{"formula": "Y0.5Bi1.5Ir2O7", "sg": "Fd-3m", "case": "random alloy", "xc": "r2SCAN", "atomic volume [Å^3/atom]": 12.4}
{"formula": "Zr3.75Y1.25Si3", "sg": "P63/mcm", "case": "random alloy", "xc": "r2SCAN", "atomic volume [Å^3/atom]": 20.4}
{"formula": "RuAl₀.₂₃₃Sc₀.₇₆₇", "sg": "Pm-3m", "case": "random alloy", "xc": "r2SCAN", "atomic volume [Å^3/atom]": 15.6}
{"formula": "MgSe₀.₃₇₈S₀.₆₂₂", "sg": "F-43m", "case": "random alloy", "xc": "r²SCAN+rVV10", "atomic volume [Å^3/atom]": 23.8}
{"formula": "Cd₀.₆₂₉Zn₀.₃₇₁Te", "sg": "F-43m", "case": "random alloy", "xc": "r²SCAN+rVV10", "atomic volume [Å^3/atom]": 32.0}
{"formula": "Sb2S1.875Se1.125", "sg": "Pnma", "case": "random alloy", "xc": "r²SCAN+rVV10", "atomic volume [Å^3/atom]": 26.0}
{"formula": "Ni₀.₃₃₃Zn₂.₆₆₇V₂O₈", "sg": "Cmce", "case": "random alloy", "xc": "r²SCAN+U", "atomic volume [Å^3/atom]": 11.0}
{"formula": "In₇S₁₀", "sg": "R32", "xc": "r²SCAN+rVV10", "atomic volume [Å^3/atom]": 26.3}